Calculated properties

DFT-PBEsol gives In7As4Sb3 [R3m] an elastic stiffness constant C44 of 20.28 GPa, a νH of 0.303, a HV (empirical estimate) of 3.346 GPa, a polycrystalline longitudinal elastic wave velocity vl of 3.729 km s⁻¹, a polycrystalline shear wave velocity of 1.983 km s⁻¹ and a Debye temperature ΘD from the average sound velocity of 210.2 K.
HSE06+D3(BJ) gives HfZrTiS6 [P312] a softest optical mode frequency at q = 0 (negative if unstable) of 60.82 1/cm.
PET-OMat-S+D3(BJ) (machine-learned potential) predicts that YScIn₂N₄ [P2/m, monoclinic] ((001) plane strained biaxially by +2.4%) has an energy difference ΔE with respect to the unstrained lattice of 16.28 meV/atom and an average in-plane normal stress (+ tensile, − compressive) of 8.242 GPa.
rVV10 gives ordered Ga₀.₅Al₀.₅Te [P6̄m2, hexagonal] (remark: without LO-TO splitting) a highest optical phonon frequency at Γ of 418 1/cm.
SevenNet-l3i5+D3(BJ) (machine-learned potential) predicts that Zn2SnSiO6 [R3] has a softest optical mode frequency at q = 0 (negative if unstable) of 110.2 1/cm.
MACE-MPA-0 (machine-learned potential) gives NiSbO2 [C2221] (+3% uniaxial strain along [100]) (remark: doubtful: it relaxed to a cell whose proportions differ from the given one's by over 8%) a V/N of 16 Å³/atom.
r2SCAN+SOC predicts that Zr₆CuIn [Pm3̄, cubic] has a computed band gap of 0.0 eV.
PET-OMAD-S (machine-learned potential) predicts that HfZr₂As₄ [I4̄2d, tetragonal] has a ΔEf of -0.9 eV/atom.